First-principles data

crystal & symmetry & theory & density of electronic states g(E) within roughly 0.2 eV on either side of the Fermi level [states/eV per atom] & mean Fermi speed [10⁵ m/s] & electron spin polarization in an energy window around E$_F$ [%] & largest on-site spin moment [Bohr magnetons] & observed \\
\hline
Mn$_3$Si & Pm$\bar{3}$m, cubic & TM & 0.970 & 2.047 & 56.53 & 1.718 & Mn3Si (D0_3, Fm-3m): ordered moment 0.19 μB (for Mn, 4.2 K, B/D sites) \\